PBEsol on HSE06 geometries run on GaN (gallium(III) nitride), Mn–F defect pair (Mn_{Ga}–Fᵢ), charge 0, spin 3/2, about Cs symmetry, nucleus: Ga with 4 N at 1.94 to 1.98 Å, 3.22 Å from the atom with the most spin (remark: the isotropic part lacks core polarization) finished: isotropic hf interaction constant a of ⁶⁹Ga = 29.7 MHz, dipolar hyperfine coupling T(⁶⁹Ga) (A∥ = A_iso + 2T) = 2.31 MHz
DD-PBE0 on HSE06 geometries run on beta-Ga2O3 in C2/m, Fe on Ga's site next to Zn on Ga's site, charge +1, spin 3/2, on the Ga site with 4 O at a mean 1.84 Å and the Ga site with 6 O at a mean 2.00 Å, about C1 symmetry, nucleus: Ga with 6 O at 1.91 to 2.11 Å, 3.09 Å from the atom with the most spin (remark: the ground state is unsure; the isotropic part lacks core polarization) finished: isotropic hf interaction constant a of ⁶⁹Ga = 8.83 MHz, dipolar hyperfine coupling T(⁶⁹Ga) (A∥ = A_iso + 2T) = 1.08 MHz